First-principles data

## TbMn₂ in Cmcm, No. 63
r2SCAN results
avg. Bader charge (Tb): 1.18 e
avg. Bader charge (Mn): -0.59 e

## PtZnSi in Pnma, No. 62
r2SCAN results
avg. Bader charge (Pt): -1.59 e
avg. Bader charge (Zn): 0.60 e
avg. Bader charge (Si): 0.99 e

## Rb₃K₃MgCl₈ in R-3m, No. 166
r²SCAN+rVV10 results
avg. Bader charge (Rb): 0.85 e
avg. Bader charge (K): 0.86 e
avg. Bader charge (Mg): 1.75 e
avg. Bader charge (Cl): -0.86 e

## MnCrSe₄ in P2/m, No. 10
r²SCAN+rVV10 results
avg. Bader charge (Mn): 1.12 e
avg. Bader charge (Cr): 1.21 e
avg. Bader charge (Se): -0.58 e

## ZnSeBr in P2/m, No. 10
r²SCAN+rVV10 results
avg. Bader charge (Zn): 0.90 e
avg. Bader charge (Se): -0.35 e
avg. Bader charge (Br): -0.55 e

## VNiRhZn in P4mm, No. 99
r2SCAN results
avg. Bader charge (V): 1.12 e
avg. Bader charge (Ni): -0.53 e
avg. Bader charge (Rh): -0.85 e
avg. Bader charge (Zn): 0.27 e

## YAu6In in Pmm2
r2SCAN results
avg. Bader charge (Y): 1.84 e
avg. Bader charge (Au): -0.47 e
avg. Bader charge (In): 0.95 e

## CaGdPd4In2 in P-6m2
r2SCAN results
avg. Bader charge (Ca): 1.40 e
avg. Bader charge (Gd): 1.63 e
avg. Bader charge (Pd): -0.91 e
avg. Bader charge (In): 0.30 e

## Y₁₂Pd₆Bi in Im-3, No. 204
r2SCAN results
avg. Bader charge (Y): 1.26 e
avg. Bader charge (Pd): -2.11 e
avg. Bader charge (Bi): -2.08 e

## AcHF4 in Cmcm
r2SCAN results
avg. Bader charge (Ac): 2.52 e
avg. Bader charge (H): 0.75 e
avg. Bader charge (F): -0.82 e

## Zr5ZnIn3 in P63/mcm
r2SCAN results
avg. Bader charge (Zr): 1.07 e
avg. Bader charge (Zn): -1.04 e
avg. Bader charge (In): -1.45 e

## Ca₂CeHfP₄ in P2/m, No. 10
r2SCAN results
avg. Bader charge (Ca): 1.44 e
avg. Bader charge (Ce): 1.70 e
avg. Bader charge (Hf): 1.99 e
avg. Bader charge (P): -1.64 e

## Ba₃YFe₂O₉ in P3m1, No. 156
r²SCAN+U results
avg. Bader charge (Ba): 1.60 e
avg. Bader charge (Y): 2.17 e
avg. Bader charge (Fe): 1.95 e
avg. Bader charge (O): -1.21 e

## CaYCu in I4mm, No. 107
r2SCAN results
avg. Bader charge (Ca): 1.18 e
avg. Bader charge (Y): 0.76 e
avg. Bader charge (Cu): -1.94 e

## HgGeSb2 in I-42d
r²SCAN+rVV10 results
avg. Bader charge (Hg): -0.16 e
avg. Bader charge (Ge): 0.00 e
avg. Bader charge (Sb): 0.08 e

## CsIrZnH₆ in P312, No. 149
r2SCAN results
avg. Bader charge (Cs): 0.83 e
avg. Bader charge (Ir): 0.15 e
avg. Bader charge (Zn): 0.94 e
avg. Bader charge (H): -0.32 e